Computed values

the reaction Rh(acac)(cod)* → Rh(cod)* + acac* on Rh(111) precovered with 2.5 CH3 per nm² (1.57 nm² cell, acac: acetylacetonate, cod: 1,5-cyclooctadiene) was studied in rev-vdW-DF2 (remark: this method missed its lab check on clean surfaces' barriers; the layer rearranges into a higher form than its reference, and a lower one may exist; the search may have missed a lower arrangement of the layer; DFT didn't follow the whole path), where its E_TS − E_IS, with the adsorbed reactant as initial state equals 0.50 eV.

CF3C(O)O* → CF2C(O)O* + F* on Ir(111) precovered with 5.8 O/nm² (simulation cell of 1.03 nm² in the surface plane) was studied in r²SCAN+rVV10//rev-vdW-DF2 (remark: the same calculation in rev-vdW-DF2 missed its lab check on clean surfaces' barriers), where its E_TS − E_IS, with the adsorbed reactant as initial state equals 2.22 eV, its reverse barrier referenced to the products adsorbed separately equals 1.73 eV and its change in transition-state energy from the clean surface, with both energies relative to the gas equals 0.78 eV.

the reaction Mo((CH3)3CN)2(N(CH3)2)2* → Mo((CH3)3CN)2(CH3NCH2)(N(CH3)2)* + H* on Mo(321) precovered with 1.8 (CH3)3CN per nm² (simulation cell of 1.67 nm² in the surface plane) was studied in rev-vdW-DF2 (remark: this method missed its lab check on clean surfaces' barriers; it may split as it lands), where its E_TS − E_IS, with the adsorbed reactant as initial state equals 0.62 eV.

CH3OH* → CH2OH* + H* on Ru(0001) already carrying 5.9 × 10¹⁴ C2H5/cm² (simulation cell of 1.02 nm² in the surface plane) was studied in RPBE//rev-vdW-DF2 (remark: the barrier may be too high, as the path starts above the reactants' lowest state; the reactant is unbound in this method, so this means little), where its E_TS − E_IS, with the adsorbed reactant as initial state equals 1.66 eV.